DFT results

Formula & Symmetry & System & Method & Remark & Result & observed \\
\hline
vanadium aluminum carbide & R-3m, rhombohedral & - & HSE & - & mean atomic volume 11.9 Å³/atom & - \\
Rb2GaF5 & P4/mmm & - & PET-MAD-S 1.6 (machine-learned potential) & without LO-TO splitting & top zone-centre optical mode 516 cm⁻¹ & - \\
rhombohedral nickel carbide & - & +2% biaxial strain in the (10-10) plane & GGA-PBEsol & - & mean atomic volume 9.6 Å³/atom & - \\
chalcopyrite cadmium silicon phosphide & - & - & LAK & doubtful: it includes the strain energy of another functional's geometry & ΔEf -0.30 eV/atom & formation enthalpy -108.8 kJ/mol, or -0.2819 eV/atom \\
Sn3Ge2S10 & P-3m1 & -0.8% biaxial strain in the (0001) plane & r2SCAN+rVV10 & - & out-of-plane strain normal to (0001) 0.592 % & - \\
InGa3P2Sb2 & R3m & - & PET-OMAD-S (machine-learned potential) & - & mean atomic volume 25.4 Å³/atom & - \\
F1 Ge1 Sr1 & R-3m, rhombohedral & - & GGA-PBEsol & - & electron band mass 0.08 m_e & - \\
Fe2 La1 O9 Ru1 Sr2 & P-3m1, trigonal & - & r²SCAN & - & density of electronic states g(E) within roughly 0.4 eV on either side of the Fermi level 0.230 states/eV per atom; spin polarization ratio near the Fermi energy -20.35 %; ω_max(Γ) of the simulation cell 664.1 cm⁻¹; max. atomic spin moment ms 3.609 μ_B & - \\
Ba1 Cu2 Mg1 O8 V2 & P-3, trigonal & - & r²SCAN & without LO-TO splitting & top zone-centre optical mode 841 cm⁻¹ & - \\
Al2 Fe1 Rh3 & P4/mmm, tetragonal & -3% uniaxial strain along [100] & optPBE-vdW & - & net spin moment 0.66 Bohr magnetons per atom & - \\
Ta5Mn & P4/mmm & - & r²SCAN & - & mass per unit volume 15.84 g/cc; mean distance to the closest neighbouring atom 2.760 angstrom; unit cell dimension a 3.180 angstrom; c 9.950 angstrom; mean Mn-site bond distance (CN = 8) 2.695 angstrom & - \\
Mg2 Sn1 Te4 Tl2 & C2/m, monoclinic & - & PET-OMat-S (machine-learned potential) & without LO-TO splitting & top zone-centre optical mode 269 cm⁻¹ & - \\
Al2 Ca2 Se5 & Ima2, orthorhombic & - & MACE-MPA-0 (machine-learned potential) & without LO-TO splitting & top zone-centre optical mode 353 cm⁻¹ & - \\
Be1 Na2 Se4 Si1 & I-4, tetragonal & - & LDA & - & electron band mass 0.23 m_e & - \\
Mo6 Ta4 Ti1 Zr1 & C2/m, monoclinic & at 5 GPa & GGA-PBEsol & - & mean atomic volume 16.0 Å³/atom & - \\
Hf1 Pd1 & Pmma, orthorhombic & - & PET-OMAD-S (machine-learned potential) & doubtful: it relaxed to a cell whose proportions differ from the given one's by over 8% & mean atomic volume 17.5 Å³/atom & - \\